First-principles data

[DFT-r2SCAN] Nb2AsP [Imm2], +3% uniaxial strain along [010]: near-Fermi-level density of states (DOS, window half-width ≈ 0.2 eV) = 0.155 states/eV per atom
[DFT (LDA)] Hf2TaSe6, sheet, +0.8% biaxial strain in its plane: near-Fermi-level density of states (DOS, window half-width ≈ 0.2 eV) = 0.344 states/eV per atom
[DFT-PBEsol] Fe7Co [Im-3m], +1% biaxial strain in the (001) plane: near-Fermi-level density of states (DOS, window half-width ≈ 0.2 eV) = 0.831 states/eV per atom, spin polarization around the Fermi energy = 27.16 %, largest single-site spin moment (m_max) = 2.351 Bohr magnetons, energy relative to the unstrained structure = 2.031 meV per atom, average of the two in-plane principal stresses (tension taken as positive) = 3.069 GPa
[DFT-PBEsol] orthorhombic ordered Hf0.25Zr0.25Ti0.5Si [Pmmm, orthorhombic], under 6 GPa: near-Fermi-level density of states (DOS, window half-width ≈ 0.2 eV) = 0.496 states/eV per atom
[DFT-r2SCAN] tetragonal Cd4 Cu1 Rh1 [I422, tetragonal], fixed RhAuCd4 cell (remark: doubtful: the k-mesh, or the interpolation on it, may be too coarse): near-Fermi-level density of states (DOS, window half-width ≈ 0.2 eV) = 0.153 states/eV per atom
[PBE+D3(BJ)] trigonal S2 Se2 V1 W1 [P3m1, trigonal], biaxial ε∥ = +2%, (0001) plane: near-Fermi-level density of states (DOS, window half-width ≈ 0.2 eV) = 0.298 states/eV per atom, spin polarization around the Fermi energy = -49.73 %, largest single-site spin moment (m_max) = 0.754 Bohr magnetons, energy relative to the unstrained structure = 10.21 meV per atom, average of the two in-plane principal stresses (tension taken as positive) = 4.414 GPa
[DFT-PBEsol] monoclinic Co1 Cu1 Ni2 [C2/m, monoclinic], biaxial ε∥ = +1%, (001) plane: near-Fermi-level density of states (DOS, window half-width ≈ 0.2 eV) = 1.083 states/eV per atom, avg. Fermi velocity vF = 2.566 10⁵ m/s, spin polarization around the Fermi energy = -67.86 %, largest single-site spin moment (m_max) = 1.663 Bohr magnetons, energy relative to the unstrained structure = 2.117 meV per atom, average of the two in-plane principal stresses (tension taken as positive) = 3.153 GPa
[WC] orthorhombic ordered Hf0.5Zr0.25Ti0.25N [Cmmm, orthorhombic], under +1.8% shear between [001] and [010]: near-Fermi-level density of states (DOS, window half-width ≈ 0.2 eV) = 0.353 states/eV per atom
[DFT-PBE] SrNi2As2 [I4/mmm], at 1.5 GPa: near-Fermi-level density of states (DOS, window half-width ≈ 0.2 eV) = 0.567 states/eV per atom
[DFT-PBE] RuCu [Cmmm]: near-Fermi-level density of states (DOS, window half-width ≈ 0.2 eV) = 1.303 states/eV per atom, avg. Fermi velocity vF = 3.573 10⁵ m/s
[LAK] rhombohedral C1 Ge4 Si4 Sn1 [R3m, rhombohedral]: near-Fermi-level density of states (DOS, window half-width ≈ 0.2 eV) = 0.085 states/eV per atom
[DFT-PBE] monoclinic Au1 Pd3 Sn4 [C2/m, monoclinic]: near-Fermi-level density of states (DOS, window half-width ≈ 0.2 eV) = 0.458 states/eV per atom
[DFT-PBE] trigonal As1 Ga1 In1 N1 [P3m1, trigonal], +3% axial strain in the [0001] direction: near-Fermi-level density of states (DOS, window half-width ≈ 0.2 eV) = 0.123 states/eV per atom
[DFT-PBE] SnSiGe2 [P3m1]: near-Fermi-level density of states (DOS, window half-width ≈ 0.2 eV) = 0.086 states/eV per atom
[DFT-PBEsol] rhombohedral ordered CdTe0.75Se0.25 [R3m, rhombohedral]: near-Fermi-level density of states (DOS, window half-width ≈ 0.2 eV) = 0.401 states/eV per atom
[DFT-PBEsol] Heusler AuAgZn2: near-Fermi-level density of states (DOS, window half-width ≈ 0.2 eV) = 0.235 states/eV per atom, avg. Fermi velocity vF = 14.30 10⁵ m/s